Simulation summary

With r2SCAN, we obtain for Ti diffusion along the Σ11 (332)[1-10] symmetric tilt grain boundary in fcc Al (remark: this method missed its lab check) an E_m of the Ti–vacancy complex on Al sites, ∥ [1-10] of 1.18 eV, an E_m of the Ti–vacancy complex on Al sites, ∥ [11-3] of 1.60 eV and a Ti interstitial(cy) migration barrier along [11-3] of 1.76 eV.